DFT results

Compound; System; Method; Remark; Result
gas-phase reaction NbOCl3 → NbOCl2 + Cl; -; r2SCAN+rVV10//PBE0-D3(BJ); not checked against measurements; reaction enthalpy at 298 K 451.7 kJ/mol
gas-phase reaction Al(CH3CH(CH2)CH3)2(MeCp) → Al(CH3CH(CH2)CH3)(MeCp)(CH3) + CH3CHCH2; -; ωB97M(2)//PBE0-D3(BJ); not checked against measurements; reaction enthalpy at 298 K 84.0 kJ/mol
gas-phase reaction CF2CCHCCF → CF2CCCCF + H; -; rev-vdW-DF2//PBE0-D3(BJ); -; reaction enthalpy at 298 K 324.0 kJ/mol
the gas-phase ligand exchange RhF6 + Al(CH3)2Cl → RhClF5 + Al(CH3)2F; -; r2SCAN-D4//ωB97X-D3(BJ); not checked against measurements; reaction enthalpy at 298 K -52.0 kJ/mol
gas-phase protolysis Ti(N(CH3)2)4 + HCl → Ti(N(CH3)2)3Cl + HN(CH3)2; -; PW6B95-D3(BJ)//ωB97X-D3(BJ); the same calculation in ωB97M-V missed its lab check on transition metals' reaction enthalpies; reaction enthalpy at 298 K -111.1 kJ/mol
gas-phase oxidative addition of SiH₄ to Ru(CO)₃ to form RuH(SiH₃)(CO)₃; -; CCSD(T)//ωB97X-D3(BJ); the same calculation in ωB97M-V missed its lab check on transition metals' reaction enthalpies; reaction enthalpy at 298 K -160.7 kJ/mol
gas-phase silylation SiH2Cl2 + SiH2Cl2 → SiHCl2SiHCl2 + H2; -; ωB97M-V//ωB97X-D3(BJ); not checked against measurements; "reaction enthalpy at 298 K 21.7 kJ/mol; Gibbs energy of reaction at 100 °C and 1 bar 37.9 kJ/mol; Gibbs energy of reaction at 200 °C and 1 bar 42.6 kJ/mol; Gibbs energy of reaction at 300 °C and 1 bar 47.0 kJ/mol; Gibbs energy of reaction at 400 °C and 1 bar 51.3 kJ/mol"
gas-phase reaction dmbd → CH3C(CH2)CCH2 + CH3; dmbd: 2,3-dimethylbutadiene; RPBE//PBE0-D3(BJ); -; reaction enthalpy at 298 K 324.1 kJ/mol
gas-phase oxidative addition Ir(EtCp) + SiH2Cl2 → IrH(SiHCl2)(EtCp); -; PW6B95-D3(BJ)//ωB97X-D3(BJ); "the same calculation in ωB97M-V missed its lab check on transition metals' reaction enthalpies; strong spin-orbit coupling is left out"; reaction enthalpy at 298 K -359.2 kJ/mol
gas-phase oxidative addition of H₂ to Ir(CH₂CHCH₂)(CO)₂ to form IrH₂(CH₂CHCH₂)(CO)₂; -; ωB97M-V//ωB97X-D3(BJ); this method missed its lab check on transition metals' reaction enthalpies; "reaction enthalpy at 298 K -42.3 kJ/mol; Gibbs energy of reaction at 100 °C and 1 bar 2.0 kJ/mol; Gibbs energy of reaction at 200 °C and 1 bar 14.2 kJ/mol; Gibbs energy of reaction at 300 °C and 1 bar 26.5 kJ/mol; Gibbs energy of reaction at 400 °C and 1 bar 38.9 kJ/mol"
gas-phase reaction Te(NiPr2)2 → TeH(NiPr2) + iPrN=CMe2; -; CCSD(T)//PBE0-D3(BJ); not checked against measurements; reaction enthalpy at 298 K 43.8 kJ/mol
gas-phase ligand-exchange reaction Ga(CH₃)₃ + BH₃ → GaH(CH₃)₂ + BH₂CH₃; -; CCSD(T)//ωB97X-D3(BJ); not checked against measurements; reaction enthalpy at 298 K -16.3 kJ/mol